Computed values

Compound; Space group; System; Functional; Seebeck coefficient at 300 K and an electron concentration of 10²⁰ cm⁻³ in the constant relaxation time approximation [μV K⁻¹]; p-type Seebeck coefficient S (CRTA, p = 10²⁰ cm⁻³, T = 300 K) [μV K⁻¹]
Li1 Pb1 Tb3 Te3; Pm-3m; temperature: 300, doping: 20; a constant relaxation time in r2SCAN with spin-orbit coupling; -44; 35
AuSe2Cl; Cmcm; temperature: 300, doping: 20; a constant relaxation time in r2SCAN with spin-orbit coupling; 0; 8
Mg5 Sb2 Si1; R-3m; temperature: 300, doping: 20; a constant relaxation time in r2SCAN with spin-orbit coupling; -81; 67
Ca1 Mg1 Sn2 Sr2; P-4m2; temperature: 300, doping: 20; a constant relaxation time in r2SCAN with spin-orbit coupling; -137; 100
TlGaAs2; Pmc21; temperature: 300, doping: 20; a constant relaxation time in r2SCAN with spin-orbit coupling; -47; 64
GaGe2Te; R3m; temperature: 300, doping: 20; a constant relaxation time in r2SCAN with spin-orbit coupling; -70; 50
ordered K0.5Li0.5ZnBi; P-3m1; temperature: 300, doping: 20; a constant relaxation time in r2SCAN with spin-orbit coupling; -54; 136
In1 Li2 Tb1; Fm-3m; temperature: 300, doping: 20; a constant relaxation time in PBEsol with spin-orbit coupling; -13; -14